{"formula": "aqueous cleavage of the Si-O bond of Si(CH3)2-O in the ring Si(CH3)2O(SiH2O)3 (a cluster model of a low-k organosilicate) by HF with H3O⁺", "case": "3 further explicit waters, etchant at 1 mol/L, its parts already together, direct path with no adduct", "xc": "ωB97M-V/SMD//B3LYP-D4", "remark": "this method missed its lab check", "Gibbs free energy of the reactant complex relative to the separated reactants at 25 °C [kJ/mol]": 32.3, "G_rel of the TS (Si–F formation + Si–O scission + 3 H transfers, 25 °C, zero at isolated reactants) [kJ/mol]": 87.5, "ΔG of the product complex vs. separated reactants (25 °C) [kJ/mol]": 13.4}
{"formula": "O vacancy with added H near the Al₂O₃/In-terminated InAs(001) interface", "case": "0.4 Å into the amorphous Al2O3 from interface 1, the upper cation-terminated (001) face of InAs against Al2O3", "xc": "HSE06 hybrid DFT", "remark": "one site in one model; includes a wider rearrangement of the stack; not checked against measurements", "H binding energy at fixed charge state q = +1 (free-atom reference, positive = bound) [eV]": 2.96}
{"formula": "bare Ru(0001)", "case": "ordered monolayer of the phosphonic acid C18H39O3P (R-PO(OH)2 → RPO3H* + ½ H2, R = octadecyl)", "xc": "optB88-vdW on rev-vdW-DF2 geometries", "remark": "not checked against measurements; a small difference, which magnifies errors", "differential reaction energy per molecule from 3.17 to 3.97 molecules/nm² (negative = favorable) [eV]": -4.8, "differential reaction energy per molecule from 3.97 to 4.54 molecules/nm² (negative = favorable) [eV]": -4.6}
{"formula": "cubic Pt", "sg": "Fm3̄m", "case": "Ar hopping between interstitial positions, at rest Ar takes a site of Pt and pushes that atom out", "xc": "RPBE + harmonic transition-state theory on rescaled r²SCAN geometries and vibrations", "remark": "not checked against measurements; run without spin, though r2SCAN would give the crystal moments; the small cell strains the interstitial, raising its energy; the small cell strains the saddle, raising its energy; the barrier differs much at the rougher settings that chose the path; most of the impurity would be trapped at vacancies, so a measured diffusivity would be lower; reaching this path from the most stable site may cost more", "common logarithm of the diffusion constant in m² s⁻¹ at 100 °C": -19.8, "common logarithm of the diffusion constant in m² s⁻¹ at 400 °C": -14.3, "common logarithm of the diffusion constant in m² s⁻¹ at 800 °C": -11.7, "effective activation energy of diffusivity, −kB d(ln D)/d(1/T), at 400 °C [eV]": 0.93, "log₁₀[D₀/(m² s⁻¹)] at 400 °C": -7.3}
{"formula": "o-HfO₂", "sg": "Pca2₁", "case": "vacancy-Zr pair (V_O–Zr_Hf), charge +1, spin 1/2, on the O site with 3 Hf at a mean 2.10 Å, about C1 symmetry, nucleus: O with 2 Hf at 2.05 to 2.15 Å and 1 Zr at 2.12 Å, 2.12 Å from the atom with the most spin", "xc": "PBEsol on HSE06 geometries", "remark": "the electron may be partly the host's own", "a_iso(¹⁷O) [MHz]": -7.37, "anisotropic part b of the ¹⁷O hyperfine interaction (A∥ = a_iso + 2b) [MHz]": -3.07, "¹⁷O CQ [MHz]": 0.76, "Voronoi atomic spin population ρ [electrons]": 0.045}
{"formula": "a-In-Ga-O (cation ratio In:Ga = 1:1)", "case": "nearest metal to an H on metal at an O vacancy holding one H (charge +1)", "xc": "HSE06 on r²SCAN geometries", "remark": "such values missed their lab check, which had only other elements; a learned potential made the glass; some sites aren't minima in HSE06; some sites include a lasting rearrangement of the glass", "¹¹⁵In C_Q magnitude (mean of 7 In sites) [MHz]": 263, "smallest absolute ¹¹⁵In quadrupole coupling constant C_Q among 7 sites where the atom is In [MHz]": 212, "highest absolute value of C_Q(¹¹⁵In) across 7 sites occupied by indium [MHz]": 401, "¹¹⁵In NQCC (C_Q) magnitude scatter (1σ, N = 7 In sites) [MHz]": 68, "mean ¹¹⁵In abs(C_Q), 3 sites bonded to 4 O and 1 H [MHz]": 233, "mean ¹¹⁵In abs(C_Q), 3 sites bonded to 5 O and 1 H [MHz]": 247}
{"formula": "HfZrO₄", "sg": "Pc", "case": "La-Ga pair (La_Hf–Ga_Hf), polar orthorhombic phase, Hf and Zr in alternate (001) planes, charge -1, spin 1/2, about C1 symmetry, nucleus: Zr with 7 O at 2.05 to 2.24 Å, 2.24 Å from the atom with the most spin", "xc": "DD-PBE0 on HSE06 geometries", "remark": "this charge is never the stable one", "⁹¹Zr quadrupole coupling constant CQ [MHz]": -18.4, "Voronoi atomic spin population ρ [electrons]": -0.014}
{"formula": "a-In–Ga–Zn–O with cation ratio In:Ga:Zn = 3:1:2", "case": "Zn atom (bonded to 5 O; 3.76 Å from the defect) at an O vacancy with one H 2.0 Å away (charge -1; as H on metal; the missing O was bonded to 3 In; the metals nearest to the vacant site are In at 1.7 Å, In at 1.7 Å, In at 2.2 Å, Ga at 3.6 Å and Ga at 3.6 Å)", "xc": "r2SCAN meta-GGA", "remark": "such values missed their lab check; a learned potential made the glass; metals trap two of the electrons, and in HSE06 such forms are almost never as stable as charge +1", "C_Q(⁶⁷Zn) [MHz]": 12.1, "asymmetry ηQ of the quadrupole coupling tensor": 0.88}
{"formula": "zincblende SiGe", "case": "vanadium interstitial defect, an ordered alloy, charge 0, spin 1/2, about C3v symmetry, nucleus: Ge with 4 Si at 2.38 to 2.40 Å, 4.91 Å from the atom with the most spin", "xc": "HSE06 hybrid DFT", "remark": "the ground state is unsure; the isotropic part lacks core polarization", "germanium-73 hyperfine tensor eigenvalue closest to zero [MHz]": -20.3, "principal HFCC A(⁷³Ge), intermediate in magnitude [MHz]": -20.3, "⁷³Ge principal hyperfine coupling constant (largest in magnitude) [MHz]": -25.1}
{"formula": "AlI₃* dissociation into AlI₂* and I* on Al-terminated Al₃Ti(110) with 8.6 preadsorbed Br atoms per nm²", "case": "1.4 nm² cell", "xc": "rev-vdW-DF2", "remark": "this method missed its lab check on clean surfaces' barriers; the layer has a lower arrangement that the search missed; the surface itself rearranges; counts from the reactant's rearranged layer; the top may be too high, as its layer is in a higher form than the reactant's; may include a further rebuilding of the surface; it binds differently on the clean surface", "ETS(covered) − ETS(clean), both relative to the gas phase [eV]": 3.24}
{"formula": "isolated F atom on unsupported monolayer WSe₂ (1H phase) with one upper-surface Se vacancy", "xc": "HSE06-D3(BJ) on r²SCAN+rVV10 geometries", "remark": "r2SCAN+rVV10 missed the one such barrier measured; bonds of the sheet break open; partly strain, at r2SCAN+rVV10's lattice constant", "saddle-point energy for passage through the sheet relative to the isolated atom [eV]": 1.23, "ETS for penetration relative to ½ F₂ [eV]": 1.99, "energy at the transition state for passing through, with respect to adsorption on the pristine sheet [eV]": 2.49}
{"formula": "amorphous GeS2", "case": "reaction S-S + H2 → S-H + H-S of one molecule with one S-S bond, mean over 2 typical bonds", "xc": "r²SCAN on r²SCAN+rVV10 geometries", "remark": "the same calculation in r2SCAN+rVV10 missed its lab check on reaction energies; a learned potential made the glass; many such bonds gave no path; at some sites it includes a lasting rearrangement of the glass", "reaction energy relative to the gas-phase molecule and the pristine glass (negative = exothermic) [eV]": -0.75}